Calculated properties

At the r²SCAN with semicore states level, an O atom (bonded to 3 In and 1 Zn at 2.07 to 2.27 Å) in reduced-density amorphous InGaZnO₄ (ρ = 4.75 g cm⁻³) (quenched, defect-free, sample ID 1) (remark: such values missed their lab check; a learned potential made the glass; the sign means little, as η is near 1) shows a ¹⁷O QCC (C_Q) of -3.04 MHz.
According to HSE06 on r²SCAN geometries, an O atom (bonded to 2 In, 1 Ga and 1 Zn; 2.90 Å from the defect) at an O vacancy (charge 0; the missing O was bonded to 2 In and 1 Ga; nearest metals Ga at 1.6 Å, In at 1.9 Å, In at 2.6 Å, Zn at 2.7 Å and Zn at 2.9 Å) in non-crystalline In–Ga–Zn oxide with [In]:[Ga]:[Zn] = 2:1:1 (remark: such values missed their lab check; a learned potential made the glass) has a ¹⁷O QCC (C_Q) of 3.79 MHz.
According to HSE06 on r²SCAN geometries, an O atom (bonded to 2 Ga and 1 Zn; to 2 Ga and 2 Zn without the defect; 3.82 Å from the defect) at an O vacancy (charge +2; the missing O was bonded to 1 In, 1 Ga and 1 Zn; nearest metals Zn at 1.7 Å, Ga at 2.0 Å, In at 2.3 Å, Ga at 2.6 Å and Ga at 2.8 Å) in non-crystalline In–Ga–Zn oxide with [In]:[Ga]:[Zn] = 1:3:2 (remark: such values missed their lab check; a learned potential made the glass) has a ¹⁷O QCC (C_Q) of 5.38 MHz.
At the HSE06 on r²SCAN geometries level, an O atom (bonded to 3 In and 1 Ga at 2.11 to 2.32 Å) in amorphous In-Ga-Zn oxide (In:Ga:Zn = 3:1:2) (defect-free, quenched sample 4) (remark: such values missed their lab check; a learned potential made the glass) shows a ¹⁷O QCC (C_Q) of 2.34 MHz.
At the HSE06 on r²SCAN geometries level, an O atom (bonded to 2 In and 1 Ga at 1.84 to 2.12 Å) in non-crystalline In–Ga–Zn oxide with [In]:[Ga]:[Zn] = 3:2:1 (quenched, defect-free, sample ID 1) (remark: such values missed their lab check; a learned potential made the glass) shows a ¹⁷O QCC (C_Q) of 5.55 MHz.
At the DFT (r2SCAN) level, an O atom (bonded to 1 Ga and 2 Zn; to 1 Ga and 3 Zn without the defect; 2.93 Å from the defect) at an O vacancy holding two H (charge 0; as two H on metals; the missing O was bonded to 3 In; nearest metals In at 1.9 Å, In at 2.2 Å, In at 2.3 Å, Zn at 2.9 Å and Zn at 3.2 Å) in non-crystalline In–Ga–Zn oxide with [In]:[Ga]:[Zn] = 4:2:3 (remark: such values missed their lab check; a learned potential made the glass) shows a ¹⁷O QCC (C_Q) of -3.97 MHz and a quadrupolar asymmetry parameter η_Q of 0.57.
At the HSE06 on r²SCAN geometries level, an O atom (bonded to 3 In; to 4 In without the defect; 3.21 Å from the defect) at an O vacancy holding two H (charge +2; as one H on metal and a hydroxyl; the missing O was bonded to 3 In and 1 Ga; nearest metals Ga at 1.7 Å, In at 2.3 Å, In at 2.6 Å, In at 2.9 Å and In at 3.3 Å) in non-crystalline In–Ga–Zn oxide with [In]:[Ga]:[Zn] = 3:1:1 (remark: such values missed their lab check; a learned potential made the glass) shows a ¹⁷O QCC (C_Q) of -5.85 MHz.